compound; case; method; remark; energy of the substitutional C above the most stable state of C there [eV]; energy of the interstitial C above the most stable state of C there [eV]
C diffusion along the coherent interface of Cu(111) with two sheets of h-BN; surface cell ratio 1:1, misorientation 0°, ε1 = 0.7% and ε2 = 0.7% in BN; r2SCAN+rVV10; "the same calculation in r2SCAN missed its lab check; an idealized interface"; 0.64; 0.00
intergranular diffusion of C along the Σ9 (114)[11̄0] symmetric tilt boundary in fcc Cu; -; RPBE; the same calculation in r2SCAN missed its lab check; 0.68; 0.00
C diffusion along the (11-22)[1-100] symmetric tilt grain boundary in hcp Ru; -; RPBE; the same calculation in r2SCAN missed its lab check; 2.01; 0.00